First-principles data

Calculations on the splitting of CH2NH* into CH2* and NH* on the RuAl(100) surface with aluminum as the outermost layer with harmonic transition-state theory on r2SCAN+rVV10//rev-vdW-DF2 (remark: the same calculation in rev-vdW-DF2 missed its lab check on barriers) yield a log10 of the forward rate constant in s⁻¹ (200 °C) of -1.4, a log10 of the forward rate constant in s⁻¹ (300 °C) of 1.3, a log10 of the forward rate constant in s⁻¹ (400 °C) of 3.2, a log10 of the backward rate constant in s⁻¹ (300 °C, per site at unit coverages) of 2.1 and a log10 of the reaction probability per collision from the gas (300 °C) of -1.9. Calculations on an In atom (bonded to 5 O; to 6 O without the defect; 2.41 Å from the defect) at an O vacancy (charge 0; the missing O was bonded to 3 In and 1 Ga; nearest metals In at 1.7 Å, Ga at 1.8 Å, In at 2.4 Å, In at 2.6 Å and Zn at 3.3 Å) in amorphous InGaZnO4 with a low mass density of 5.53 g cm⁻³ with DFT (r2SCAN) (remark: not checked against measurements; a learned potential made the glass; with the core hole its sign may differ) yield an initial-state In 1s binding-energy shift (relative to its element's mean in the defect-free film) of 0.00 eV and an initial-state In 1s binding-energy shift (relative to the same atom without the defect) of 0.03 eV.